DFT results

With DFT (r2SCAN), we obtain for CaFeP (P4/nmm) a density of 3.94 g/cm³, an energy above competing phases of 97 meV/atom, a cohesive energy of 4.16 eV/atom and a states at Fermi level of 0.09 per eV per atom.
With DFT (r2SCAN), we obtain for ordered Hf0.5Ti1.5P (I4mm) a density of 6.91 g/cm³, an energy above competing phases of 30 meV/atom, a cohesive energy of 5.69 eV/atom and a states at Fermi level of 0.47 per eV per atom.
Calculations on La5AlTe4 (I4/m) with r2SCAN+rVV10 yield a density of 6.05 g/cm³, an energy above competing phases of 16 meV/atom, a cohesive energy of 5.04 eV/atom and a states at Fermi level of 0.44 per eV per atom.
Calculations on Ta3Cr8Al (P3m1) with revTPSS yield a density of 10.29 g/cm³ and a states at Fermi level of 0.57 per eV per atom.
Calculations on Ni3O(OH)4 (C2/m) with r2SCAN+U yield a density of 4.41 g/cm³ and an energy above competing phases of 53 meV/atom.
Calculations on TbCoGa4Ge (P4/mmm) with DFT (r2SCAN) yield a density of 7.89 g/cm³, an energy above competing phases of 37 meV/atom and a states at Fermi level of 0.45 per eV per atom.
Calculations on InAlGeS (I212121) with DFT (r2SCAN) yield a density of 4.14 g/cm³, an energy above competing phases of 113 meV/atom and a cohesive energy of 3.64 eV/atom.
With r2SCAN+rVV10, we obtain for Mg2Cd2Te3Se (C2) a density of 4.75 g/cm³, an energy above competing phases of 42 meV/atom and a cohesive energy of 2.91 eV/atom.
With r2SCAN+rVV10, we obtain for SiTeS (P21/c) a density of 3.68 g/cm³, an energy above competing phases of 17 meV/atom and a cohesive energy of 3.85 eV/atom.
Calculations on Mg2OSe (P4/nmm) with r2SCAN+rVV10 yield a density of 3.95 g/cm³, an energy above competing phases of 84 meV/atom and a cohesive energy of 4.46 eV/atom.
Calculations on Zn2FeV3O11 (P-1) with r2SCAN+U yield a density of 4.14 g/cm³ and an energy above competing phases of 4 meV/atom.
With DFT (r2SCAN), we obtain for SrPd6Ga4 (P-6m2) a density of 9.09 g/cm³, an energy above competing phases of -5 meV/atom, a cohesive energy of 4.18 eV/atom and a states at Fermi level of 0.38 per eV per atom.
Calculations on YbAu3 (Pmmn) with r2SCAN+rVV10 yield a density of 16.53 g/cm³, an energy above competing phases of -23 meV/atom, a cohesive energy of 4.10 eV/atom and a states at Fermi level of 1.22 per eV per atom.
With hybrid DFT (HSE06), we obtain for Ca7AuV8O16 (C2/m) a density of 5.03 g/cm³ and an energy above competing phases of 143 meV/atom.
Calculations on V3AlH3 (Pm-3n) with DFT (r2SCAN) yield a density of 4.89 g/cm³, an energy above competing phases of -5 meV/atom, a cohesive energy of 3.81 eV/atom and a states at Fermi level of 0.33 per eV per atom.
Calculations on Gd15Bi16ScO48 (R3) with DFT (r2SCAN) yield a density of 8.60 g/cm³, an energy above competing phases of 87 meV/atom and a cohesive energy of 5.42 eV/atom.
In the lab, Ca4MgAl2Si3O14 (melilite, P-421m) shows a density of 2.95 g/cm³. Calculations on Ca4MgAl2Si3O14 (P1) with DFT (r2SCAN) yield a density of 3.00 g/cm³, an energy above competing phases of 35 meV/atom and a cohesive energy of 6.22 eV/atom.
Calculations on Na5GdMo4O16 (I41/a) with DFT (r2SCAN) yield a density of 4.08 g/cm³, an energy above competing phases of -1 meV/atom and a cohesive energy of 5.39 eV/atom.
Calculations on La7Cu16ScO32 (C2) with hybrid DFT (HSE06) yield a density of 6.43 g/cm³ and an energy above competing phases of 30 meV/atom.
When CuGe2P3 (phase not stated) is measured, the density is 4.318 g/cm³. With DFT (r2SCAN), we obtain for CuGe2P3 (Cc) a density of 4.37 g/cm³, an energy above competing phases of -37 meV/atom and a cohesive energy of 3.78 eV/atom.
In the lab, Te (P3121) shows a density of 6.24 g/cm³ (hexagonal-rhombohedral, metallic) and a cohesive energy of 196.6 kJ/mol, or 2.038 eV per atom (sublimation enthalpy to atoms). With r2SCAN+rVV10, we obtain for trigonal Te (P3121) a density of 6.19 g/cm³ and a cohesive energy of 2.51 eV/atom.
With DFT (r2SCAN), we obtain for ZrTa3C4 (Cmmm) a density of 12.29 g/cm³, an energy above competing phases of -1 meV/atom, a cohesive energy of 8.26 eV/atom and a states at Fermi level of 0.29 per eV per atom.
Experimentally, BiMg2VO6 (Cmcm) has a density of 5.093 g/cm³ (single crystal, calculated from X-ray cell, single-crystal X-ray diffraction). With DFT (r2SCAN), we obtain for BiMg2VO6 (Cmcm) a density of 5.08 g/cm³, an energy above competing phases of 7 meV/atom and a cohesive energy of 5.21 eV/atom.
With r2SCAN+rVV10, we obtain for NpAsTe (P21/m) a density of 9.34 g/cm³, an energy above competing phases of -65 meV/atom, a cohesive energy of 4.63 eV/atom and a states at Fermi level of 0.26 per eV per atom.
When Ca3Al2As4 (C2/c) is measured, the density is 3.71 g/cm³ (X-ray density, X-ray diffraction). Calculations on Ca3Al2As4 (C2/c) with DFT (PBEsol) yield a density of 3.70 g/cm³ and an energy above competing phases of 8 meV/atom.
With DFT (r2SCAN), we obtain for ZrMoN2 (P-6m2) a density of 8.16 g/cm³, a cohesive energy of 6.22 eV/atom and a states at Fermi level of 0.337 per eV per atom.
Calculations on Hg2AuAlSe4 (I-42m) with r2SCAN+rVV10 yield a density of 7.40 g/cm³, an energy above competing phases of 81 meV/atom, a cohesive energy of 2.86 eV/atom and a states at Fermi level of 0.00 per eV per atom.
Measurements on InO(OH) (Pmn21) find a density of 6.25 g/cm³ (X-ray density). Calculations on InO(OH) (Pmn21) with DFT (r2SCAN) yield a density of 6.12 g/cm³, an energy above competing phases of -3 meV/atom and a cohesive energy of 4.18 eV/atom.
With DFT (r2SCAN), we obtain for Co2Ni13 (P-1) a density of 9.26 g/cm³, an energy above competing phases of 8 meV/atom, a cohesive energy of 4.66 eV/atom and a states at Fermi level of 1.03 per eV per atom.
Calculations on Nb2O3 (P6322) with DFT (r2SCAN) yield a density of 6.40 g/cm³ and a cohesive energy of 6.75 eV/atom.
With DFT (r2SCAN), we obtain for MnCo7 (Fm-3m) a density of 8.70 g/cm³, a cohesive energy of 4.51 eV/atom and a states at Fermi level of 0.69 per eV per atom.
Calculations on pyrochlore Ce2Nd2O7 with r2SCAN+rVV10 yield a density of 6.72 g/cm³ and an energy above competing phases of 65 meV/atom.